compound & space group & method & result \\
\hline
Ba3FeO4 & R-3c & r2SCAN+U & field gradient Vzz (Ba) -10.0 ×10²¹ V/m²; field gradient's asymmetry (Ba) 0.98; quadrupole coupling size (Ba) 57.3 MHz; highest NQR line (Ba) 32.9 MHz; field gradient Vzz (Fe) 7.30 ×10²¹ V/m²; field gradient's asymmetry (Fe) 0.00 \\
NiSn & P63/mmc & DFT (r2SCAN) & field gradient Vzz (Ni) -3.09 ×10²¹ V/m²; field gradient's asymmetry (Ni) 0.00; quadrupole coupling size (Ni) 12.1 MHz; highest NQR line (Ni) 6.06 MHz; field gradient Vzz (Sn) 9.07 ×10²¹ V/m²; field gradient's asymmetry (Sn) 0.00 \\
RbTlCu2Se2 & Cmcm & r2SCAN+rVV10 & field gradient Vzz (Cu) -8.84 ×10²¹ V/m²; field gradient's asymmetry (Cu) 0.05; quadrupole coupling size (Cu) 47.0 MHz; highest NQR line (Cu) 23.5 MHz; field gradient Vzz (Se) -11.2 ×10²¹ V/m²; field gradient's asymmetry (Se) 0.71 \\
RbNaMg2P2 & P4mm & r2SCAN+rVV10 & field gradient Vzz (Rb) -1.47 ×10²¹ V/m²; field gradient's asymmetry (Rb) 0.00; quadrupole coupling size (Rb) 4.75 MHz; highest NQR line (Rb) 2.37 MHz; field gradient Vzz (Na) 0.97 ×10²¹ V/m²; field gradient's asymmetry (Na) 0.00 \\
CrSnRuO6 & P42nm & r2SCAN+U & field gradient Vzz (Cr) -1.53 ×10²¹ V/m²; field gradient's asymmetry (Cr) 0.49; quadrupole coupling size (Cr) 5.54 MHz; highest NQR line (Cr) 2.88 MHz; field gradient Vzz (Sn) 4.36 ×10²¹ V/m²; field gradient's asymmetry (Sn) 0.96 \\
Ca5Mg2Ni2 & Cmce & DFT (r2SCAN) & field gradient Vzz (Mg) -0.84 ×10²¹ V/m²; field gradient's asymmetry (Mg) 0.15; quadrupole coupling size (Mg) 4.05 MHz; highest NQR line (Mg) 1.21 MHz; field gradient Vzz (Ni) 0.72 ×10²¹ V/m²; field gradient's asymmetry (Ni) 0.20 \\
SrCa2MnCl8 & P2/m & r2SCAN+U+rVV10 & field gradient Vzz (Sr) 4.07 ×10²¹ V/m²; field gradient's asymmetry (Sr) 0.42; quadrupole coupling size (Sr) 30.0 MHz; highest NQR line (Sr) 4.92 MHz; field gradient Vzz (Ca) 0.64 ×10²¹ V/m²; field gradient's asymmetry (Ca) 0.91 \\
Sr6N3HCl2 & P-3m1 & DFT (r2SCAN) & field gradient Vzz (H) 0.018 ×10²¹ V/m²; field gradient's asymmetry (H) 0.00; quadrupole coupling size (H) 0.0013 MHz; highest NQR line (H) 0.001 MHz; field gradient Vzz (Cl) 1.89 ×10²¹ V/m²; field gradient's asymmetry (Cl) 0.00 \\
C10H7NO2 & P-1 & r2SCAN+rVV10 & field gradient Vzz (N) -9.64 ×10²¹ V/m²; field gradient's asymmetry (N) 0.44; quadrupole coupling size (N) 4.76 MHz; highest NQR line (N) 4.10 MHz \\
YPt2O6 & P-31m & DFT (r2SCAN) & field gradient Vzz (Y) -4.25 ×10²¹ V/m²; field gradient's asymmetry (Y) 0.00; field gradient Vzz (O) -11.7 ×10²¹ V/m²; field gradient's asymmetry (O) 0.51; quadrupole coupling size (O) 7.27 MHz; highest NQR line (O) 2.08 MHz \\
AcMg2NbN4 & Pmn21 & DFT (r2SCAN) & field gradient Vzz (Nb) 6.11 ×10²¹ V/m²; field gradient's asymmetry (Nb) 0.78; quadrupole coupling size (Nb) 47.3 MHz; highest NQR line (Nb) 7.47 MHz \\
MoCr3N & Pm-3m & DFT (r2SCAN) & field gradient Vzz (Mo) -0.12 ×10²¹ V/m²; field gradient's asymmetry (Mo) 0.00; quadrupole coupling size (Mo) 0.062 MHz; highest NQR line (Mo) 0.019 MHz; field gradient Vzz (Cr) -3.41 ×10²¹ V/m²; field gradient's asymmetry (Cr) 0.10 \\